First-principles data

| Crystal | Symmetry | Functional | Mixing enthalpy with respect to R-3m NaNbN2 and R-3m LiNbN2 [meV atom⁻¹] |
|---|---|---|---|
| NaLiNb2N4 | P2/m | DFT (PBEsol) | 24.33 |